CsRb2InBrCl3 (Pm) / r2SCAN / electron effective mass 0.73 m_0
KZnCl3 (Cmc21) / rVV10 / electron effective mass 0.46 m_0
Fr2AgBiBr5Cl (I4mm) / PBEsol / electron effective mass 0.29 m_0
Rb2LiAlCl6 (Fm-3m) / mTASK / electron effective mass 0.78 m_0
Na6S2Se (I4/mmm) / PBEsol / electron effective mass 0.26 m_0
LiYPtSn (F-43m) / LDA (remark: doubtful) / electron effective mass 1.22 m_0
Li2AgPSeS3 (Cm) / r2SCAN (remark: doubtful) / electron effective mass 0.62 m_0
BaLuO6I (P312) / PBEsol / electron effective mass 0.58 m_0
Ca2MgO3 (P-3m1) / N12 / electron effective mass 0.70 m_0
YGa4ScN6 (P3m1) / PBEsol / electron effective mass 0.22 m_0
La3CuO6 (P2/m) / MS-PBEl (remark: doubtful) / electron effective mass 1.89 m_0
Ca3NbVO8 (Cm) / PBEsol (remark: doubtful) / electron effective mass 3.48 m_0
HfSe2IBr (C2) / HSE06+D3(BJ) / electron effective mass 0.59 m_0
ScAuS2 (R3m) / PBEsol+U / electron effective mass 0.42 m_0
InSnTe (R-3m) / HSE06 / electron effective mass 0.05 m_0
Na4BaP2 (R-3m) / r2SCAN / electron effective mass 0.18 m_0
KNaHfF6 (P312) / r²SCAN+SOC / electron effective mass 0.64 m_0
Sr2CaO3 (P-3m1) / WC / electron effective mass 0.53 m_0
Be5CdTe6 (P31m) / PBEsol+D3(BJ)+U+SOC (remark: doubtful) / electron effective mass 0.67 m_0
Fr2AsCl5 (I4mm) / PBEsol / electron effective mass 1.70 m_0
Na3BiSe4 (I-42m) / TASK (remark: doubtful) / electron effective mass 3.06 m_0
Zn8S5Te3 (P3m1) / r2SCAN / electron effective mass 0.17 m_0
CaSb2S4 (R-3m) / rev-vdW-DF2 / electron effective mass 0.27 m_0
InGaAlBAsN3 (P1) / PBEsol / electron effective mass 0.22 m_0
RbNaTl2BrCl3 (Pm) / LAK / electron effective mass 0.78 m_0
LiZnH3 (R-3c) / HSE06 / electron effective mass 0.42 m_0
BaCaScTaO6 (F-43m) / r²SCAN+D3(BJ)-ATM / electron effective mass 0.58 m_0
In2PbGeI4Br2 (Cm) / LDA / electron effective mass 0.31 m_0
InAl2P2As (P3m1) / r2SCAN / electron effective mass 0.34 m_0
Hf3SSe5 (P31m) / SCAN / electron effective mass 0.50 m_0
Sr6Bi3IBr2 (C2/m) / r2SCAN / electron effective mass 0.21 m_0
CsLiSe (P4/nmm) / PBEsol (remark: doubtful) / electron effective mass 0.61 m_0